DFT results

Bi6MgO7(PO4)2 in C2
functional: r²SCAN
E$_{g}$ (r2SCAN, no SOC): 3.43 eV

palladium(II) fluoride in P3$_{1}$21
functional: r²SCAN
E$_{g}$ (r2SCAN, no SOC): 1.06 eV

C$_{13}$H$_{4}$F$_{5}$N in P-1
functional: r²SCAN
E$_{g}$ (r2SCAN, no SOC): 1.94 eV

KTl(BH$_{4}$)$_{2}$ in R-3m
functional: r²SCAN
E$_{g}$ (r2SCAN, no SOC): 4.77 eV

Ca$_{3}$Ga$_{3}$N$_{5}$ in P-1
functional: r²SCAN
E$_{g}$ (r2SCAN, no SOC): 2.25 eV

NaCuF$_{2}$ in R-3m
functional: r²SCAN
E$_{g}$ (r2SCAN, no SOC): 2.25 eV

Lu$_{2}$GeI$_{2}$ in R-3m
functional: r²SCAN
E$_{g}$ (r2SCAN, no SOC): 0.36 eV

C$_{16}$H$_{18}$N$_{2}$O$_{9}$ in P1
functional: r²SCAN
E$_{g}$ (r2SCAN, no SOC): 2.91 eV

CuBeAsO$_{4}$ in I-4
functional: r²SCAN
E$_{g}$ (r2SCAN, no SOC): 0.55 eV

CsYTe$_{2}$ in R-3m
functional: r²SCAN
E$_{g}$ (r2SCAN, no SOC): 1.60 eV

NaBaBiHfO6 in F-43m
functional: r²SCAN
E$_{g}$ (r2SCAN, no SOC): 2.06 eV

Sr$_{2}$WN$_{3}$ in P-1
functional: r²SCAN
E$_{g}$ (r2SCAN, no SOC): 1.15 eV

C4H12Cl4S2Sn in P21/c
functional: r²SCAN
E$_{g}$ (r2SCAN, no SOC): 3.11 eV

YZnPO in R-3m
functional: r²SCAN
E$_{g}$ (r2SCAN, no SOC): 1.57 eV

CuInW2O8 in C2/c
functional: r²SCAN
E$_{g}$ (r2SCAN, no SOC): 0.82 eV

Cs2KIrCl6 in Fm-3m
functional: r²SCAN
E$_{g}$ (r2SCAN, no SOC): 2.37 eV

C18H12FNO3 in P-1
functional: r²SCAN
E$_{g}$ (r2SCAN, no SOC): 1.13 eV

TlIO4 in I41/a
functional: r²SCAN
E$_{g}$ (r2SCAN, no SOC): 2.35 eV

CsLaCdSe$_{3}$ in Cmcm
functional: r²SCAN
E$_{g}$ (r2SCAN, no SOC): 2.62 eV

Tl$_{3}$YSb$_{2}$S$_{6}$ in C2/m
functional: r²SCAN
E$_{g}$ (r2SCAN, no SOC): 1.07 eV

SrGe$_{7}$P$_{12}$ in R-3
functional: r²SCAN
E$_{g}$ (r2SCAN, no SOC): 1.24 eV

ordered Mg$_{0.75}$Hg$_{0.25}$Cl$_{2}$ in R-3m
functional: r²SCAN
E$_{g}$ (r2SCAN, no SOC): 2.92 eV

YAgS$_{2}$ in Imma
functional: r²SCAN
E$_{g}$ (r2SCAN, no SOC): 1.22 eV

TiFeCoGa in F-43m
functional: r²SCAN
E$_{g}$ (r2SCAN, no SOC): 0.09 eV